When cyclopentadienyl on the Mo(321) surface (1.11 nm² surface supercell) is calculated with rev-vdW-DF2, the work function at an adsorbate density of 3.6 nm⁻² is 3.34 eV and the mean Bader charge per adsorbate at 3.6 per nm² is -0.87 e. When a T-phase (P4mm) PbTiO₃ (001) layer between two grounded V (001) contacts (17 cation planes thick, ending in PbO, bcc V strained to fit the film, abrupt single-domain model, at the interface that the polarization points away from) is calculated with r2SCAN+rVV10 (remark: not checked against measurements; the electrode is strained by up to 7.9%), the number of contacts from film O to electrode V, normalized by interface area is 6.6 per nm², the shortest contact distance between film O and electrode V atoms is 1.75 angstrom, the average O(film)–V(electrode) contact distance is 1.75 angstrom, the number of contacts from film Pb to electrode V, normalized by interface area is 33.2 per nm², the shortest contact distance between film Pb and electrode V atoms is 2.80 angstrom and the average Pb(film)–V(electrode) contact distance is 3.39 angstrom. We ran rev-vdW-DF2 on clean NiSi(010) with adsorbed O₃, face indexed in Pnma with b the shortest axis (coverage 0.89 per nm², reacted: split into O (on Si) and 2 × O (on Ni and Si), 2 O-O bonds opened) (remark: not checked against measurements; the thin slab distorts; the surface is metastable, as it has a lower form; other products may be lower) and found that its reactive adsorption energy relative to the gas-phase molecule (negative = exothermic) is -11.51 eV. We ran RPBE//r2SCAN+rVV10 on a neutral Zn atom on Ga's site in H-covered GaP(001)-2×2 (one H on each dimer, 1.18 nm² cell) (remark: r2SCAN+rVV10 missed its lab check) and found that its segregation energy from the tenth atomic layer to the second atomic layer (negative if favourable) is -0.22 eV, its segregation energy from the tenth atomic layer to the fourth atomic layer (negative if favourable) is -0.21 eV, its segregation energy from the tenth atomic layer to the sixth atomic layer (negative if favourable) is -0.01 eV and its segregation energy from the tenth atomic layer to the eighth atomic layer (negative if favourable) is -0.03 eV.